Computed values

When KAsS2 [C2/c] is calculated with r²SCAN, the V/N is 28.6 Å³ per atom.

When PaIO6 [R-3] is calculated with r²SCAN, the V/N is 15.2 Å³ per atom.

We ran r²SCAN on NaBaPO4 [P3m1] and found that its V/N is 14.1 Å³ per atom.

When rubidium silver chromium oxide (RbAgCrO4) [P-3m1] is calculated with r²SCAN+rVV10, the V/N is 15.1 Å³ per atom.

When V2OBr4 [C2/m] is calculated with r²SCAN+rVV10, the V/N is 21.7 Å³ per atom.

When CsNa2HSe2 [I4mm] is calculated with r²SCAN, the V/N is 27.3 Å³ per atom.

We ran HSE06+D3 on ScSeBr [Pmmn] and found that its V/N is 25.5 Å³ per atom.

We ran r²SCAN on Nb3Re3Si2C [P-62m] and found that its V/N is 13.8 Å³ per atom.